First-principles data

| Compound | Case | Functional | Remark | Result |
|---|---|---|---|---|
| amorphous InGaZnO4 | In atom (bonded to 5 O; 2.78 Å from the defect) at interstitial H (charge -1; as H on metal; nearest metals Zn at 1.7 Å, In at 1.8 Å, Zn at 2.8 Å, In at 2.8 Å and Ga at 2.9 Å) | HSE06 on r2SCAN geometries | such values missed their lab check, which had only other elements; a learned potential made the glass; usually not the lowest form at this charge | C_Q (e²qQ/h) of ¹¹⁵In 260 MHz |
| amorphous In-Ga-Zn oxide (In:Ga:Zn = 3:1:1) | In atom (bonded to 5 O; 3.84 Å from the defect) at an O vacancy (charge +2; the missing O was bonded to 2 In, 1 Ga and 1 Zn; nearest metals Zn at 2.1 Å, In at 2.5 Å, In at 2.5 Å, Ga at 2.7 Å and In at 3.5 Å) | HSE06 on r2SCAN geometries | such values missed their lab check, which had only other elements; a learned potential made the glass; includes a lasting rearrangement of the glass | C_Q (e²qQ/h) of ¹¹⁵In 147 MHz |
| a-In-Ga-O (cation ratio In:Ga = 2:1) | In atom (bonded to 6 O at 2.08 to 2.51 Å), defect-free quenched configuration #1 | DFT (r2SCAN) | such values missed their lab check, which had only other elements; a learned potential made the glass; the sign means little, as η is near 1 | C_Q (e²qQ/h) of ¹¹⁵In -202 MHz; asymmetry parameter η of the electric field gradient tensor 1 |
| amorphous In-Ga oxide (In:Ga = 1:1) | In atom (bonded to 6 O; 3.16 Å from the defect) at interstitial H (charge +1; as a hydroxyl; nearest metals Ga at 2.4 Å, In at 2.6 Å, Ga at 2.9 Å, In at 3.0 Å and In at 3.2 Å) | LAK on r2SCAN geometries | such values missed their lab check, which had only other elements; a learned potential made the glass; the sign means little, as η is near 1 | C_Q (e²qQ/h) of ¹¹⁵In 195 MHz |
| a-In-Zn-O (cation ratio In:Zn = 1:1) | In atom (bonded to 5 O; to 6 O without the defect; 2.34 Å from the defect) at an O vacancy (charge 0; the missing O was bonded to 2 In and 2 Zn; nearest metals Zn at 1.6 Å, In at 2.0 Å, Zn at 2.1 Å, In at 2.3 Å and Zn at 3.4 Å) | LAK on r2SCAN geometries | such values missed their lab check, which had only other elements; a learned potential made the glass; it may ionize in a larger cell | C_Q (e²qQ/h) of ¹¹⁵In -233 MHz |
| amorphous multicomponent oxide with In, Ga and Zn cations in a mole ratio of 2:1:1 | In atom (bonded to 5 O; 3.12 Å from the defect) at interstitial H (charge -1; as a hydroxyl; nearest metals Zn at 2.5 Å, Ga at 2.8 Å, In at 2.8 Å, In at 3.0 Å and In at 3.0 Å) | LAK on r2SCAN geometries | such values missed their lab check, which had only other elements; a learned potential made the glass; it may ionize in a larger cell; metals trap two of the electrons, and in HSE06 such forms are almost never as stable as charge +1; the sign means little, as η is near 1 | C_Q (e²qQ/h) of ¹¹⁵In -147 MHz |
| amorphous multicomponent oxide with In, Ga and Zn cations in a mole ratio of 4:1:1 | In atom (bonded to 5 O and 1 H; to 6 O without the defect; 2.14 Å from the defect) at an O vacancy holding one H (charge +1; as H on metal; the missing O was bonded to 3 In and 1 Ga; nearest metals In at 2.2 Å, In at 2.2 Å, In at 2.3 Å, Ga at 2.4 Å and In at 3.1 Å) | DFT (r2SCAN) | such values missed their lab check, which had only other elements; a learned potential made the glass | C_Q (e²qQ/h) of ¹¹⁵In -135 MHz; asymmetry parameter η of the electric field gradient tensor 0.68 |
| In2O3 in the amorphous phase | In atom (bonded to 5 O; 3.41 Å from the defect) at interstitial H (charge +1; as a hydroxyl; nearest metals In at 2.6 Å, In at 2.7 Å, In at 2.8 Å, In at 2.9 Å and In at 3.1 Å) | HSE06 on r2SCAN geometries | such values missed their lab check, which had only other elements; a learned potential made the glass | C_Q (e²qQ/h) of ¹¹⁵In -150 MHz |